Calculated properties

DFT (LDA) gives Cd₂Ba (No. 191) a bulk modulus of 24 GPa. DFT-HSE06 predicts that Rb2KPdCl2F4 (I4/m) (remark: doubtful: the cell and its end members may not have kept one structure) has an energy of mixing from Rb2KPdF6 and Rb2KPdCl6 in the I4/m structure of 17.73 meV/atom. DFT-r2SCAN predicts that ordered Ba₀.₅Sr₂.₅NiO₄ (No. 5) has a net magnetic moment of 0.2 μB per atom. DFT-PBEsol predicts that SnIn₂TeO₈ (No. 65) (at 6 GPa) has a lowest optical phonon at the zone centre (negative if imaginary) of 37.07 cm⁻¹. PET-MAD-S 1.6 (machine-learned potential) predicts that Ca₂OPo (No. 129) (remark: without LO-TO splitting) has a highest zone-center phonon frequency of 410 cm⁻¹. r²SCAN+SOC gives ordered Rb₂NaP₀.₅As₀.₅ (No. 187) a hole mass (harmonic mean over directions) of 0.925 m_e. DFT (LDA) gives Ga₃BN₃P (No. 156) a theoretical smallest direct gap of 0.420 eV. DFT-r2SCAN gives In₂Ir₂YMg (No. 164) a theoretical band gap of 0.0 eV.